{"compound": "amorphous InGaZnO4 of low density (5.24 g/cm³)", "system": "In atom (bonded to 6 O; 3.74 Å from the defect) at an O vacancy holding one H (charge -1; as H on metal; the missing O was bonded to 1 In, 1 Ga and 1 Zn; nearest metals In at 1.5 Å, Ga at 1.7 Å, Zn at 1.9 Å, Zn at 3.4 Å and Zn at 3.4 Å)", "method": "HSE06 on r2SCAN geometries", "remark": "such values missed their lab check, which had only other elements; a learned potential made the glass; metals trap two of the electrons, and in HSE06 such forms are almost never as stable as charge +1", "quadrupole coupling C_Q of ¹¹⁵In [MHz]": 173}